Within r2SCAN+SOC, a (11-20)-oriented surface of IrB (P-6m2, #187) (4.5 Å thick film) is found to have a workfunction of 5.45 eV.
A (100)-oriented surface of SrCoNiP2 (I-4m2, #119) (7.6 Å thick film) was studied in HSEsol (remark: doubtful), where its workfunction equals 3.99 eV.